First-principles data

Crystal; Symmetry; Theory; Result
YZrZn4; F-43m, No. 216; PBEsol; volume 17.1 Å³/atom
BaPtZn; P63/mmc, No. 194; r2SCAN; energy of formation -0.74 eV/atom